Computed values

| compound | symmetry | case | theory | remark | result |
|---|---|---|---|---|---|
| orthorhombic Mo2CoB2 | Immm | r²SCAN geometry, a < b < c setting | r²SCAN + spin-orbit coupling | - | G/A (ballistic) across (001) 0.579 ×10¹⁵ S/m²; G/A (ballistic) across (100) 0.711 ×10¹⁵ S/m²; G/A (ballistic) across (010) 0.801 ×10¹⁵ S/m²; G/A (ballistic) across (110) 0.735 ×10¹⁵ S/m²; G/A (ballistic) across (101) 0.695 ×10¹⁵ S/m²; G/A (ballistic) across (011) 0.748 ×10¹⁵ S/m² |
| orthorhombic TaRhTe4 | Pmn2_1 | r²SCAN geometry, a < b < c setting | PBEsol | without dispersion, so weakly bound layers or chains may lie too far apart | G/A (ballistic) across (111) 0.0720 ×10¹⁵ S/m² |
| orthorhombic CaPdSn | Pnma | relaxed using the r2SCAN functional, b the shortest axis and c the longest | HSE06 | - | G/A (ballistic) across (001) 0.383 ×10¹⁵ S/m²; G/A (ballistic) across (100) 0.277 ×10¹⁵ S/m²; G/A (ballistic) across (010) 0.390 ×10¹⁵ S/m²; G/A (ballistic) across (110) 0.362 ×10¹⁵ S/m²; G/A (ballistic) across (101) 0.359 ×10¹⁵ S/m²; G/A (ballistic) across (011) 0.408 ×10¹⁵ S/m² |
| Heusler Cu2ZrAl | Fm-3m | DFT-r2SCAN optimised crystal structure | r2SCAN | - | G/A (ballistic) across (001) 0.566 ×10¹⁵ S/m²; G/A (ballistic) across (110) 0.604 ×10¹⁵ S/m²; G/A (ballistic) across (111) 0.642 ×10¹⁵ S/m² |
| orthorhombic LaNiIn4 | Cmcm | r²SCAN geometry, a < c < b setting | r2SCAN | - | G/A (ballistic) across (001) 0.414 ×10¹⁵ S/m²; G/A (ballistic) across (100) 0.445 ×10¹⁵ S/m²; G/A (ballistic) across (010) 0.304 ×10¹⁵ S/m²; G/A (ballistic) across (110) 0.436 ×10¹⁵ S/m²; G/A (ballistic) across (101) 0.429 ×10¹⁵ S/m²; G/A (ballistic) across (011) 0.393 ×10¹⁵ S/m² |
| orthorhombic YNiC2 | Amm2 | r²SCAN geometry, a < b < c setting | r2SCAN | the lattice has imaginary phonons at 295 K in one or more functionals | G/A (ballistic) across (111) 0.422 ×10¹⁵ S/m² |
| orthorhombic Ba2MgIr4Ge4 | Cmcm | relaxed using the r2SCAN functional, b the shortest axis and c the longest | PBEsol | - | G/A (ballistic) across (001) 0.277 ×10¹⁵ S/m²; G/A (ballistic) across (100) 0.263 ×10¹⁵ S/m²; G/A (ballistic) across (010) 0.0882 ×10¹⁵ S/m²; G/A (ballistic) across (110) 0.161 ×10¹⁵ S/m²; G/A (ballistic) across (101) 0.272 ×10¹⁵ S/m²; G/A (ballistic) across (011) 0.165 ×10¹⁵ S/m² |
| CrB-type niobium monoboride | Cmcm | - | r²SCAN + spin-orbit coupling | not checked against measurements | G/A (ballistic) across (001) 0.563 ×10¹⁵ S/m²; G/A (ballistic) across (100) 0.442 ×10¹⁵ S/m²; G/A (ballistic) across (010) 0.553 ×10¹⁵ S/m²; G/A (ballistic) across (110) 0.457 ×10¹⁵ S/m²; G/A (ballistic) across (101) 0.493 ×10¹⁵ S/m²; G/A (ballistic) across (011) 0.563 ×10¹⁵ S/m² |
| cubic Laves phase YIr2 | - | DFT-r2SCAN optimised crystal structure | HSE06 | - | G/A (ballistic) across (001) 0.314 ×10¹⁵ S/m²; G/A (ballistic) across (110) 0.299 ×10¹⁵ S/m²; G/A (ballistic) across (111) 0.300 ×10¹⁵ S/m² |
| rhombohedral quicksilver (Hg) | R-3m | DFT-r2SCAN optimised crystal structure | PBEsol | the lattice has imaginary phonons at 295 K in one or more functionals | G/A (ballistic) across (0001) 0.715 ×10¹⁵ S/m²; G/A (ballistic) across (10-10) 0.584 ×10¹⁵ S/m²; G/A (ballistic) across (11-20) 0.568 ×10¹⁵ S/m²; G/A (ballistic) across (10-11) 0.610 ×10¹⁵ S/m² |
| orthorhombic TaRhGe | Pnma | relaxed using the r2SCAN functional, b the shortest axis and c the longest | LAK | - | G/A (ballistic) across (001) 0.104 ×10¹⁵ S/m²; G/A (ballistic) across (100) 0.111 ×10¹⁵ S/m²; G/A (ballistic) across (010) 0.126 ×10¹⁵ S/m²; G/A (ballistic) across (110) 0.122 ×10¹⁵ S/m²; G/A (ballistic) across (101) 0.104 ×10¹⁵ S/m²; G/A (ballistic) across (011) 0.121 ×10¹⁵ S/m² |
| orthorhombic YWC2 | Pnma | relaxed using the r2SCAN functional, b the shortest axis and c the longest | r²SCAN + spin-orbit coupling | - | G/A (ballistic) across (111) 0.362 ×10¹⁵ S/m² |
| LuB2C2 | P4/mbm | r2SCAN structure | HSE06 | - | G/A (ballistic) across (001) 0.555 ×10¹⁵ S/m²; G/A (ballistic) across (100) 0.490 ×10¹⁵ S/m²; G/A (ballistic) across (110) 0.494 ×10¹⁵ S/m²; G/A (ballistic) across (101) 0.511 ×10¹⁵ S/m²; G/A (ballistic) across (111) 0.507 ×10¹⁵ S/m² |
| cubic Ca3Ir4Ge4 | I-43m | DFT-r2SCAN optimised crystal structure | r²SCAN + spin-orbit coupling | - | G/A (ballistic) across (001) 0.225 ×10¹⁵ S/m²; G/A (ballistic) across (110) 0.227 ×10¹⁵ S/m²; G/A (ballistic) across (111) 0.226 ×10¹⁵ S/m² |
| rhombohedral CaIr3Si7 | R-3c | DFT-r2SCAN optimised crystal structure | r²SCAN + spin-orbit coupling | - | G/A (ballistic) across (0001) 0.162 ×10¹⁵ S/m²; G/A (ballistic) across (10-10) 0.237 ×10¹⁵ S/m²; G/A (ballistic) across (11-20) 0.240 ×10¹⁵ S/m²; G/A (ballistic) across (10-11) 0.228 ×10¹⁵ S/m² |
| cubic yttrium dodecaboride (YB12) | Fm-3m | DFT-r2SCAN optimised crystal structure | r²SCAN + spin-orbit coupling | - | G/A (ballistic) across (001) 0.358 ×10¹⁵ S/m²; G/A (ballistic) across (110) 0.408 ×10¹⁵ S/m²; G/A (ballistic) across (111) 0.417 ×10¹⁵ S/m² |